Simulation summary

copper (Cu) [Fm-3m, No. 225], Ti-B pair (Ti on Cu's site and interstitial B), supercell of 108 sites, pair distance 4.09 Å, 1 shared host neighbour, B with 6 neighbouring Cu | r²SCAN | closest B-Cu contact: 1.92 Å